Formula  Symmetry  System  Method  Remark  Result
cubic V6IrAl  No. 200  -  HSE  -  computed VBM–CBM gap 0.00 eV
trigonal PbSi4C5  No. 156  -  AK13  -  computed VBM–CBM gap 0.80 eV
tetragonal Cs2TlVSe4  No. 121  uniaxial strain ε = -1.5% along [110]  GGA-PBEsol  -  volume per atom 34.0 Å³/atom
rhombohedral LiInO2  No. 166  -  GGA-PBEsol  without LO-TO splitting  highest Γ-point phonon frequency 485 cm^-1